Computed values

Compound  System  Method  Remark  Result
V_O in a-In-Zn-O (In:Zn = 1:2)  156-atom supercell, sample 7, EF at the CBM, referenced to ½O2  hybrid DFT (HSE06)  a learned potential made the glass; not checked against measurements  formation energy at the most stable site in charge state 0 2.55 eV
H interstitial in amorphous In-W-O (In:W = 5:1)  165-atom supercell, sample 1, EF at the CBM, referenced to ½H2  HISS  a learned potential made the glass; not checked against measurements  formation energy at the most stable site in charge state +1 -0.74 eV; formation energy at the most stable site in charge state -1 (hydride only at charge -1) 0.00 eV
interstitial hydrogen in amorphous indium gallium zinc oxide (In:Ga:Zn = 3:1:1)  168-atom supercell, sample 4, EF at the CBM, referenced to ½H2  DD-PBE0  a learned potential made the glass; not checked against measurements; includes a lasting rearrangement of the glass  minimum formation energy across sites in the -1 charge state (O–H configuration with two electrons trapped nearby) 0.11 eV
H interstitial in amorphous In-Sn-O (In:Sn = 9:1)  153-atom supercell, sample 6, EF at the CBM, referenced to ½H2  HISS  a learned potential made the glass; not checked against measurements; includes a lasting rearrangement of the glass  minimum formation energy across sites in the -1 charge state (O–H configuration with two electrons trapped nearby) -0.07 eV
interstitial hydrogen in amorphous indium tin zinc oxide (In:Sn:Zn = 1:1:1)  150-atom supercell, sample 6, EF at the CBM, referenced to ½H2  DD-PBE0  a learned potential made the glass; not checked against measurements  formation energy at the most stable site in charge state +1 -1.11 eV; formation energy at the most stable site in charge state -1 (hydride only at charge -1) 0.98 eV; minimum formation energy across sites in the -1 charge state (O–H configuration with two electrons trapped nearby) -0.01 eV
H interstitial in amorphous In-Ga-O (In:Ga = 3:1)  180-atom supercell, sample 6, EF at the CBM, referenced to ½H2  HISS  a learned potential made the glass; not checked against measurements  formation energy at the most stable site in charge state +1 -0.79 eV
a-InGaZnO4 with interstitial H  168-atom supercell, sample 7, EF at the CBM, referenced to ½H2  HISS  a learned potential made the glass; not checked against measurements  formation energy at the most stable site in charge state +1 -0.76 eV
interstitial H in amorphous In-Sn-Zn oxide (In:Sn:Zn = 3:1:2)  145-atom sample no. 5, Fermi level at the conduction band minimum, against ½H2  DFT (r2SCAN)  a learned potential made the glass; not checked against measurements; the trap may ionise in a larger cell; includes a lasting rearrangement of the glass  minimum formation energy across sites in the -1 charge state (O–H configuration with two electrons trapped nearby) 0.34 eV
interstitial hydrogen in amorphous indium gallium zinc oxide (In:Ga:Zn = 1:3:2)  168-atom supercell, sample 1, EF at the CBM, referenced to ½H2  HISS  a learned potential made the glass; not checked against measurements  formation energy at the most stable site in charge state -1 (hydride only at charge -1) -0.12 eV
interstitial hydrogen in amorphous indium gallium tin oxide (In:Ga:Sn = 4:1:1)  155-atom supercell, sample 5, EF at the CBM, referenced to ½H2  hybrid DFT (HSE06)  a learned potential made the glass; not checked against measurements  formation energy at the most stable site in charge state +1 -1.62 eV; formation energy at the most stable site in charge state -1 (hydride only at charge -1) 1.28 eV
interstitial hydrogen in amorphous indium tin zinc oxide (In:Sn:Zn = 4:1:1)  150-atom supercell, sample 2, EF at the CBM, referenced to ½H2  DFT (r2SCAN)  a learned potential made the glass; not checked against measurements; the trap may ionise in a larger cell; includes a lasting rearrangement of the glass  minimum formation energy across sites in the -1 charge state (O–H configuration with two electrons trapped nearby) 0.75 eV
interstitial H in amorphous In2O3 (in cells of 150 atoms)  150-atom sample no. 4, Fermi level at the conduction band minimum, against ½H2  DFT (r2SCAN)  a learned potential made the glass; not checked against measurements; the trap may ionise in a larger cell; includes a lasting rearrangement of the glass  minimum formation energy across sites in the -1 charge state (O–H configuration with two electrons trapped nearby) 0.58 eV
H interstitial in amorphous In-Ti-O (In:Ti = 5:1)  155-atom supercell, sample 2, EF at the CBM, referenced to ½H2  DFT (r2SCAN)  a learned potential made the glass; not checked against measurements  formation energy at the most stable site in charge state +1 -1.32 eV; formation energy at the most stable site in charge state -1 (hydride only at charge -1) 0.84 eV; minimum formation energy across sites in the -1 charge state (O–H configuration with two electrons trapped nearby) 0.14 eV
interstitial hydrogen in amorphous indium gallium zinc oxide (In:Ga:Zn = 5:1:6)  162-atom supercell, sample 5, EF at the CBM, referenced to ½H2  HISS  a learned potential made the glass; not checked against measurements  formation energy at the most stable site in charge state -1 (hydride only at charge -1) 0.12 eV